Computed values

Calculations on palladium at a substitutional site in C (space group Fd3̄m) with HSE06 yield a distance from the Pd atom to its nearest neighbour, C (charge -1) of 1.86 Å, a displacement of the Pd atom from the lattice site (charge -1) of 0.00 Å, a distance from the Pd atom to its nearest neighbour, C (charge -2) of 1.85 Å and a displacement of the Pd atom from the lattice site (charge -2) of 0.12 Å.
With HSE06, we obtain for a palladium dopant on a silicon site in 4H-SiC (2b site, CN = 4 (C), d_avg = 1.89 Å) a distance from the Pd atom to its nearest neighbour, C (charge +2) of 2.00 Å, a displacement of the Pd atom from the lattice site (charge +2) of 0.03 Å, a distance from the Pd atom to its nearest neighbour, C (charge +1) of 2.02 Å, a displacement of the Pd atom from the lattice site (charge +1) of 0.04 Å, a distance from the Pd atom to its nearest neighbour, C (charge 0) of 2.03 Å and a displacement of the Pd atom from the lattice site (charge 0) of 0.02 Å.